Computed values

Compound  Symmetry  Case  Theory  Remark  Result
Ta2Pt3Se8  Pbam  Ta on Pt's site, site 2a at 0 0 0  r2SCAN with HSE06 band edges  -  unpaired electrons (charge +3) 0.00; unpaired electrons (charge +2) 1; unpaired electrons (charge +1) 0.00
AgMoO2(PO4)  P21/c, monoclinic  Cr_{Mo}, 4e site (0.14, 0.1, 0.89)  r2SCAN with HSE06 band edges  further charges may be stable  unpaired electrons (charge 0) 0.00; unpaired electrons (charge -1) 1; unpaired electrons (charge -2) 2